{"formula": "gas-phase dissociation MgCp(iPr) → MgCp + iPr", "xc": "B2GP-PLYP-D3(BJ)//ωB97X-D3(BJ)", "remark": "not checked against measurements", "bond dissociation energy at 0 K [eV]": 2.17}
{"formula": "the gas-phase dissociation SbH(NEtMe)2 → SbH(NEtMe) + NEtMe", "xc": "r²SCAN-D4//ωB97X-D3(BJ)", "remark": "not checked against measurements", "bond dissociation energy at 0 K [eV]": 1.85}